| Compound | Space group | Case | Theory | Remark | Result | lab value |
|---|---|---|---|---|---|---|
| Zr$_2$FeB$_2$ | P4/mbm, tetragonal | +1.2% shear strain between [001] and [100] | PBE | - | electronic DOS in a window of about ±0.2 eV centered on the Fermi energy 0.363 states/eV per atom; spin polarisation near the Fermi level 1.34 %; maximum site-projected spin moment 0.489 μB; strain energy per atom 0.923 meV/atom; shear stress component 1.942 GPa | - |
| TaNbN | P3m1, trigonal | - | LDA (VWN) | - | electronic DOS in a window of about ±0.2 eV centered on the Fermi energy 0.407 states/eV per atom; mean carrier speed at the Fermi energy 6.125 10⁵ m/s | - |
| BN | P-6m2, hexagonal | - | MACE-MPA-0 (machine-learned potential) | doubtful: it includes the strain energy of another functional's geometry | formation energy per atom -1.34 eV/atom | BN (hexagonal (graphite-like), P63/mmc): formation enthalpy -254 kJ/mol |
| 4H-Ag | P63/mmc | - | PBE+D3(BJ) | - | electronic DOS in a window of about ±0.2 eV centered on the Fermi energy 0.271 states/eV per atom; mean carrier speed at the Fermi energy 13.68 10⁵ m/s | - |
| MoWSSe$_3$ | P3m1, trigonal | +1.5% uniaxial strain along [0001] | GW (G0W0 from PBE) | doubtful: the result may have an error that comes from the set-up or the analysis | calculated band gap 1.21 eV | - |
| ordered Ga$_{0.5}$Al$_{0.5}$Sb | P-4m2, tetragonal | - | LDA | - | G$_H$ 31.39 GPa; Hill Young's modulus E$_H$ 79.36 GPa; elastic modulus C$_{11}$ 104.0 GPa; elastic modulus C$_{12}$ 23.09 GPa; elastic modulus C$_{13}$ 41.54 GPa | - |
| Fe$_2$GeS$_2$Se | Pc, monoclinic | -0.8% uniaxial strain along [001] | PBEsol | - | lattice parameter a 5.695 Å; b 5.625 Å; c 5.665 Å; volumetric mass density 6.466 g/cm3; average distance from each atom to its closest neighbor 2.212 Å; shortest S–X distance (X in the first shell) 2.116 Å | - |
| ordered Ge$_{0.25}$Si$_{0.75}$ | Cm, monoclinic | - | GFN1-xTB (tight binding) | - | orientationally averaged effective hole mass (harmonic average) 0.257 m0 | - |